MACE-MPA-0 (machine-learned potential) gives the Fe-Co-Mn compound FeCoMn2 (F-43m) (+2% biaxial strain in the (111) plane) an energy relative to the unstrained structure of 7.749 meV/atom and an average in-plane stress (tensile positive) of 5.311 GPa.
PET-OMat-S (machine-learned potential) gives ordered Ga0.8In0.2N (R-3m) (+1% biaxial strain in the (0001) plane, other dimensions held) an energy relative to the unstrained structure of 3.265 meV/atom and an average in-plane stress (tensile positive) of 4.882 GPa.
MACE-MPA-0 (machine-learned potential) gives ZnAl2P2I2 (C2) (-1% biaxial strain in the (001) plane) an energy relative to the unstrained structure of 1.045 meV/atom and an average in-plane stress (tensile positive) of -0.568 GPa.
PBEsol gives PbSn2SSe2 (P-3m1) (-1.2% biaxial strain in the (11-20) plane) an energy relative to the unstrained structure of 2.748 meV/atom and an average in-plane stress (tensile positive) of -1.328 GPa.
PET-MAD-S 1.6 (machine-learned potential) predicts that the cesium gold oxide CsAu3O2 (P-3m1) (-0.75% biaxial strain in the (10-10) plane) (remark: doubtful: it relaxed to a cell whose proportions differ from the given one's by over 8%) has an energy relative to the unstrained structure of -0.213 meV/atom and an average in-plane stress (tensile positive) of 0.028 GPa.
RPBE predicts that ordered Mg0.5Zn0.5O (P3m1) (+1.6% biaxial strain in the (0001) plane) has an energy relative to the unstrained structure of 3.584 meV/atom and an average in-plane stress (tensile positive) of 2.549 GPa.
LDA predicts that ordered Sn0.125Si0.375Ge0.5 (Cm) (+1.6% biaxial strain in the (001) plane, other dimensions held) has an energy relative to the unstrained structure of 6.692 meV/atom and an average in-plane stress (tensile positive) of 2.922 GPa.
PBE predicts that the Au-Hg-Sn compound Au9HgSn2 (C2) (+3% biaxial strain in the (001) plane, other dimensions held) (remark: doubtful) has an energy relative to the unstrained structure of 19.28 meV/atom.
PBEsol predicts that half-Heusler TiPtGe (F-43m) (-1% biaxial strain in the (111) plane) has an energy relative to the unstrained structure of 3.339 meV/atom and an average in-plane stress (tensile positive) of -3.123 GPa.
PET-OMAD-S (machine-learned potential) gives a two-dimensional crystal of Ge2PBr (+2% biaxial strain in its plane) an energy relative to the unstrained structure of 3.952 meV/atom and an average in-plane stress σ2D (+ tensile, − compressive) of 1.439 N/m.
rSCAN gives the yttrium scandium nitride YScN2 (P4/mmm) (+1.6% uniaxial strain along [110]) an energy relative to the unstrained structure of 3.091 meV/atom and an applied uniaxial stress (σ > 0 for tension) of 4.798 GPa.
r2SCAN predicts that the Ag-Cu-Sn compound AgCu5Sn2 (Pmm2) (+1.6% biaxial strain in the (001) plane, other dimensions held) (remark: doubtful: the k-mesh, or the interpolation on it, may be too coarse) has an energy relative to the unstrained structure of 5.808 meV/atom.
MACE-MPA-0 (machine-learned potential) gives MgGeN2 (R3m) (-0.75% biaxial strain in the (0001) plane) an energy relative to the unstrained structure of 1.319 meV/atom and an average in-plane stress (tensile positive) of -2.276 GPa.
PET-MAD-S 1.6+D3(BJ) (machine-learned potential) predicts that ZrHf2S4Se2 (P3m1) (+1% biaxial strain in the (0001) plane, other dimensions held) has an energy relative to the unstrained structure of 2.299 meV/atom and an average in-plane stress (tensile positive) of 1.524 GPa.
MACE-MPA-0 (machine-learned potential) predicts that GeSiN2O (Cc) (+1% biaxial strain in the (001) plane) has an energy relative to the unstrained structure of 1.948 meV/atom and an average in-plane stress (tensile positive) of 2.344 GPa.
PET-MAD-S 1.6 (machine-learned potential) predicts that a sheet of SnPt2S2Te3Se (+2.4% uniaxial strain along a shortest lattice vector) has an energy relative to the unstrained structure of 4.651 meV/atom and a uniaxial stress (tension positive) of 1.470 N/m.
PBEsol gives the ruthenium nickel germanide RuNiGe2 (Pmn21) (-2% biaxial strain in the (010) plane) an energy relative to the unstrained structure of 7.443 meV/atom and an average in-plane stress (tensile positive) of -3.961 GPa.
PET-OMAD-S (machine-learned potential) gives α-Ti (P63/mmc) (+2.25% uniaxial strain along [0001], other dimensions held) an energy relative to the unstrained structure of 4.662 meV/atom and an applied uniaxial stress (σ > 0 for tension) of 3.952 GPa.
PBEsol predicts that vacancy-ordered double perovskite Cs2SnI6 (+1% uniaxial strain along [001]) has an energy relative to the unstrained structure of 0.032 meV/atom and an applied uniaxial stress (σ > 0 for tension) of 0.051 GPa.
LDA predicts that boehmite (HAlO2) (Cmc21) (+1.6% biaxial strain in the (010) plane) has an energy relative to the unstrained structure of 4.965 meV/atom and an average in-plane stress (tensile positive) of 6.447 GPa.
MACE-MPA-0 (machine-learned potential) predicts that Ge2SiN4 (I-42d) (-1% biaxial strain in the (001) plane) has an energy relative to the unstrained structure of 1.981 meV/atom and an average in-plane stress (tensile positive) of -2.790 GPa.
PBE gives ordered Sc0.25In0.25Ga0.5N (Pm) (+4.5% uniaxial strain along [100]) an energy relative to the unstrained structure of 15.10 meV/atom and an applied uniaxial stress (σ > 0 for tension) of 8.218 GPa.
PBEsol predicts that a sheet of Sb2SeTe2 (-3% biaxial strain in its plane) has an energy relative to the unstrained structure of 15.86 meV/atom and an average in-plane stress σ2D (+ tensile, − compressive) of -2.827 N/m.
PET-OMat-S (machine-learned potential) gives Nb7Co6 mu phase (+1.5% biaxial strain in the (0001) plane) an energy relative to the unstrained structure of 5.877 meV/atom and an average in-plane stress (tensile positive) of 4.332 GPa.
PET-OMat-S (machine-learned potential) predicts that the Ru-Co compound Ru3Co (P-6m2) (+1% biaxial strain in the (0001) plane) has an energy relative to the unstrained structure of 4.019 meV/atom and an average in-plane stress (tensile positive) of 4.857 GPa.
GFN1-xTB (tight binding) predicts that InGa2N3 (P3m1) (+2.4% uniaxial strain along [1-100], other dimensions held) has an energy relative to the unstrained structure of 3.825 meV/atom and an applied uniaxial stress (σ > 0 for tension) of 3.475 GPa.
GFN1-xTB (tight binding) gives ordered In0.5Al0.5P (P-4m2) (+1% biaxial strain in the (001) plane, other dimensions held) an energy relative to the unstrained structure of 2.250 meV/atom and an average in-plane stress (tensile positive) of 1.480 GPa.
SevenNet-0+D3(BJ) (machine-learned potential) predicts that the titanium indium nitride Ti3InN (Pm-3m) (+0.75% uniaxial strain along [110]) has an energy relative to the unstrained structure of 0.390 meV/atom and an applied uniaxial stress (σ > 0 for tension) of 1.146 GPa.
PET-MAD-S 1.6 (machine-learned potential) predicts that a two-dimensional crystal of YCI (+1.5% uniaxial strain in its plane, at right angles to a shortest lattice vector) has an energy relative to the unstrained structure of 1.090 meV/atom and a uniaxial stress (tension positive) of 0.985 N/m.
GFN1-xTB (tight binding) predicts that the bismuth telluride Bi2Te3 (R-3m) (-1.2% biaxial strain in the (0001) plane) has an energy relative to the unstrained structure of 1.168 meV/atom and an average in-plane stress (tensile positive) of -0.515 GPa.
SevenNet-l3i5+D3(BJ) (machine-learned potential) predicts that ilmenite-type ZnSnO3 (R-3) (+1% biaxial strain in the (10-10) plane) has an energy relative to the unstrained structure of 1.526 meV/atom and an average in-plane stress (tensile positive) of 2.042 GPa.
rev-vdW-DF2 predicts that h-BN (+0.8% uniaxial strain along [1-100]) has an energy relative to the unstrained structure of 1.421 meV/atom and an applied uniaxial stress (σ > 0 for tension) of 6.602 GPa.